DFT results

We ran r2SCAN on an In atom (bonded to 5 O; 3.46 Å from the defect) at interstitial H (charge -1; as a hydroxyl; nearest metals In at 2.7 Å, In at 2.8 Å, Ga at 3.2 Å, In at 3.5 Å and Zn at 3.5 Å) in amorphous InGaZnO4 (cooled at 270 K/ps) (remark: not checked against measurements; a learned potential made the glass; it may ionize in a larger cell; metals trap two of the electrons, and in HSE06 such forms are almost never as stable as charge +1; without the cell's charged background, about 0.2 eV higher per unit of positive charge; with the core hole its sign may differ) and found that its initial-state In 1s binding-energy shift (relative to its element's mean in the defect-free film) is -0.22 eV and its initial-state In 1s binding-energy shift (relative to the same atom without the defect) is 0.04 eV.
We ran HSE06 ΔSCF on r2SCAN+rVV10 geometries on an Al atom (in C2H6Al; bonded to 2 C, and to 2 O of the surface) of the adsorbed product of the step O-SiMe3* + Al2Me6 → O-Al2Me5* + SiMe4 (earlier: SiMe3(NMe2) binds at O-H and loses NMe2 as HNMe2) on α-Al2O3 (0001) (hydroxylated, bridging OH: 15.3 nm⁻²) (coverage 0.73 per nm²) (remark: its lab check passed, but had no case like this; its calibration, in a metal, may not carry over; the product may have lower forms) and found that its core-level Al 2p3/2 binding energy (from the vacuum level of the adsorbate-free surface, calibrated to one measured line) is 77.31 eV.
We ran r2SCAN+rVV10//rev-vdW-DF2 on the reaction Ni(CH3N(CH3)CH2C(CH3)O)(dmap)* → Ni(dmap)* + CH3N(CH3)CH2C(CH3)O* on Si-terminated NiSi2(111) (dmap: 1-dimethylamino-2-propoxide) (remark: the same calculation in rev-vdW-DF2 missed its lab check) and found that its activation barrier from the adsorbed reactant is 0.45 eV.
We ran RPBE//rev-vdW-DF2 on COOH(ads) on β-Mo2N(001) (Mo/N-term.) (remark: the same calculation in rev-vdW-DF2 missed its lab check) and found that its formation energy (against H2O(g), CH4(g) and H2(g)) is 1.47 eV.
We ran PBEsol on HSE06 geometries on Mg on Ti's site in tetragonal SrTiO3 (I4/mcm) (charge -1, spin 1/2, about C1 symmetry, nucleus: O with 2 Ti at 1.90 to 2.06 Å and 4 Sr at 2.75 to 2.79 Å, 5.18 Å from the atom with the most spin) (remark: this charge is never the stable one; some of the distortion may be the host's own) and found that its isotropic ¹⁷O hyperfine coupling a is -4.07 MHz, its axial ¹⁷O hyperfine coupling b (A∥ = a + 2b) is -9.93 MHz and its net spin on the atom (in its Voronoi cell) is 0.064 electrons.
When the reaction La-O + HF → La-F + H-O of one molecule with one La-O bond in LaAlO3 in non-crystalline form (at one 2.53 Å bond picked for a low transition state, with the attacked La bonded to 6 O, and the leaving O to 1 Al and 3 La at angles of 96°, 98° and 174° to the bond) is calculated with r2SCAN+rVV10 (remark: a learned potential made the glass; other bonds change too; the molecule falls apart with no barrier; the attacked bond doesn't fully break), the zero-point correction to the reaction energy (from the free gas and the empty glass) is 0.11 eV.
When one P atom on defective freestanding ML h-BN (single V_N) (the relaxed defect's two sides differ, and one is called the upper) is calculated with RPBE-D3(0) on r2SCAN+rVV10 geometries (remark: r2SCAN+rVV10 missed the one such barrier measured; only between two bound sites, not for getting free; leaving the opening costs more; partly strain, at r2SCAN+rVV10's lattice constant), the barrier to pass through the sheet from where it lands (from above) is 2.52 eV and the barrier to pass through the sheet from where it lands (from below) is 2.52 eV.
We ran rev-vdW-DF2 on Ru(Me-amd)2(CO)2 adsorbed on Ru(10-15) (Me-amd: N,N'-dimethylacetamidinate) (remark: some starts fell apart, so it may be short-lived) and found that its shortest bond from adsorbate Ru to surface Ru is 2.96 Å, its shortest bond from adsorbate N to surface Ru is 2.01 Å, its shortest bond from adsorbate C to surface Ru is 2.03 Å, its shortest bond from adsorbate O to surface Ru is 2.22 Å, its longest Ru-N bond length within the adsorbate is 2.48 Å and its longest C-N bond length within the adsorbate is 1.47 Å.